Simulation summary

Q: What does r²SCAN give for CoNiPt6Si8 (space group Cm) (remark: doubtful: it includes the strain energy of another functional's geometry)?
A: The ΔH_mix relative to Pt3NiSi4 (Cmc21) and Pt3CoSi4 (Cmc21) is 0.165 meV per atom.